DFT results

Task: estimate the DFT-LDA result for a sheet of SiTe [Cmc21] (1 layer).
Answer: E_f 0.1 eV per atom

Task: estimate the MACE-MPA-0 (machine-learned potential) result for orthorhombic copper germanate (remark: doubtful: it includes the strain energy of another functional's geometry).
Answer: E_f -1.3 eV per atom

Q: What does GGA-PBEsol give for CoAl2TeO8 [Cmmm]?
A: The E_f is -1.9 eV per atom.

Q: What does PET-OMAD-S (machine-learned potential) give for Mg2Sc2Cu [I4/mmm, no. 139]?
A: The E_f is -0.1 eV per atom.

Task: estimate the r2SCAN+SOC result for Ta4Nb4Mo [I4/mmm] (remark: doubtful: it includes the strain energy of another functional's geometry).
Answer: E_f -0.1 eV per atom

Q: What does r²SCAN give for TiRuSi [P-62m, no. 189]?
A: The E_f is -0.9 eV per atom.

Q: What does r2SCAN+SOC give for Mg5YAg6 [P2/m, no. 10]?
A: The E_f is -0.2 eV per atom.

Q: What does r2SCAN+D3(BJ) give for Ga2Al3O8 [C2/m]?
A: The E_f is -2.6 eV per atom.

Q: What does MACE-MPA-0 (machine-learned potential) give for Fe2RuCo5Ni2 [Cm]?
A: The E_f is 0.1 eV per atom.

Q: What does r²SCAN give for Ta2Nb2Ru5Co [Cm, no. 8]?
A: The E_f is -0.3 eV per atom.

Q: What does PET-OMat-S (machine-learned potential) give for Zr6MnPb2 [P-62m, no. 189]?
A: The E_f is -0.2 eV per atom.

Q: What does r²SCAN give for Co2Zr2TiGe4 [Cm, no. 8]?
A: The E_f is -0.6 eV per atom.

Task: estimate the GGA-PBEsol result for TiWCo6Al4 [Pmmm].
Answer: E_f -0.5 eV per atom

Q: What does HSE give for Y3CuAl3Ge2 [P-62m, no. 189] (remark: doubtful: it includes the strain energy of another functional's geometry)?
A: The E_f is -0.7 eV per atom.

Task: estimate the SCAN+rVV10 result for Nb2Mo3WCr2N4 [I4mm, no. 107] (remark: doubtful: it includes the strain energy of another functional's geometry).
Answer: E_f -0.7 eV per atom

Task: estimate the PET-MAD-S 1.6 (machine-learned potential) result for Mg2RuH6 [Fm-3m].
Answer: E_f -0.4 eV per atom